Simulation summary

According to DFT-PBEsol, Lu6CoRhNi4 [I4/mmm] has an energy of mixing from Lu3RhNi2 and Lu3CoNi2 in the P4/mmm structure of 5.205 meV/atom, a Poisson's ratio (Hill average) of 0.320, a longitudinal speed of sound in a polycrystal of 3.841 km/s, a transverse speed of sound in a polycrystal of 1.978 km/s and an elastic Debye temperature of 255.3 K.